First-principles data

| Crystal | Symmetry | Method | Heat of formation [eV atom⁻¹] |
|---|---|---|---|
| RaSnH₆ | R-3, rhombohedral | GGA-PBEsol | -0.1 |